With r2SCAN, we obtain for Ca4PI5 in C2/m a directional harmonic mean hole mass ⟨1/mh*⟩⁻¹ of 0.909 m_0, a Hill shear modulus of 13.59 GPa, a Hill Young's modulus EH of 33.32 GPa, a Poisson's ratio (Hill) of 0.226 and a vL (polycrystal) of 3.182 km/s.
With MACE-MPA-0 (machine-learned potential), we obtain for Zr2CuAs4 in P-4m2 a Hill shear modulus of 58.64 GPa, a Hill Young's modulus EH of 151.2 GPa, an elastic constant C11 of 214.3 GPa, an elastic constant C12 of 85.90 GPa, an elastic constant C13 of 91.27 GPa and an elastic constant C33 of 135.9 GPa.
Calculations on CuGaC4PN3 in R3m with r²SCAN+D3(BJ)-ATM yield an average high-frequency dielectric constant of 2.887, a n_avg (long-wavelength limit, mean over directions) of 1.699 and a birefringence (ne − no) of 0.241.
Calculations on LaCoSi3 in I4mm with LDA yield a D(E) averaged from about 0.2 eV below to about 0.2 eV above EF of 0.371 states/eV per atom.
Calculations on Sc2AsTe in R-3m with r2SCAN yield a D(E) averaged from about 0.2 eV below to about 0.2 eV above EF of 0.460 states/eV per atom, an average Fermi velocity of 4.764 10⁵ m/s, an isotropically averaged Drude plasma energy of 3.751 eV, a Drude plasma frequency for light polarized in the basal plane of 4.210 eV, an intraband plasma energy for polarisation parallel to the c axis of 2.600 eV and a (ρλ)_avg over directions of 18.20 10⁻¹⁶ Ω m².
With PET-OMat-S (machine-learned potential), we obtain for HgCd3O4 in Pmmm (-1.5% uniaxial strain along [010]) (remark: without LO-TO splitting) a highest-frequency Γ mode without LO–TO splitting of 380 1/cm.
With PBEsol, we obtain for Zr2Cu2GeSiSb2 in P-4m2 a bulk modulus B0 of 115 GPa.
With PET-OMat-S (machine-learned potential), we obtain for SrSnS2 in R-3m (on the lattice of SrPbS2) a lowest zone-centre optic mode frequency (negative when imaginary) of 23.50 1/cm.
Calculations on Tl2SnMg2Te4 in C2/m with PBEsol yield a computed band-gap energy of 0.47 eV.
With HSE06, we obtain for SrIrAs in P6_3/mmc an elastic constant C33 of 102.2 GPa, an elastic constant C44 of 28.23 GPa, a Poisson's ratio (Hill) of 0.317, a vL (polycrystal) of 4.082 km/s, a vt (polycrystal) of 2.114 km/s and an elastic-constant Debye temperature TD of 247.0 K.
Calculations on Sc2AlN3 in I4/mmm (+1% biaxial strain in the (001) plane) with PBEsol yield an atomic volume of 10.5 Å³/atom.
With MACE-MPA-0 (machine-learned potential), we obtain for Hf3ZrN4 in P4/mmm an atomic volume of 11.8 Å³/atom.
With PBEsol+U, we obtain for chalcopyrite CuGaTe2 in I-42d an atomic volume of 26.9 Å³/atom.
Experiment gives ZrO2 (phase not stated) an electronic permittivity of 4.84 and a refractive index of 2.05 (at 525 nm, approximate, for 500-550 nm). With r2SCAN, we obtain for orthorhombic-I ZrO2 in Pbca a lowest zone-centre optic mode frequency (negative when imaginary) of 102.5 1/cm, an average high-frequency dielectric constant of 5.082 and a n_avg (long-wavelength limit, mean over directions) of 2.254.
With PET-OMat-S (machine-learned potential), we obtain for Hf2CS in R3m a ΔEf of -1.34 eV/atom.
With PBEsol, we obtain for Mo6PtGa in Pm-3 a bulk modulus B0 of 270 GPa.